Calculated properties

Sc2Ti6AsP3 (Amm2, #38) by r2SCAN meta-GGA → volume 16.0 Å³/atom
Ga4AlP3As2 (F222, #22) by HSE06 hybrid DFT → volume 21.3 Å³/atom
Sr3CoC3PN2 (Pm) by r2SCAN50 → volume 18.9 Å³/atom
Bi4SeTe5 (P2/m, #10) by DFT-LDA → volume 31.6 Å³/atom
Ba2SrAg3O6 (C2/m, #12) by r2SCAN meta-GGA → volume 16.1 Å³/atom
VRu3 (P63/mmc) by PET-OMat-S (machine-learned potential) → volume 13.7 Å³/atom
Ti2MnIn (P4/mmm) by r2SCAN+rVV10 → volume 15.8 Å³/atom
CsZnInP2 (C2/m) by r2SCAN meta-GGA → volume 28.5 Å³/atom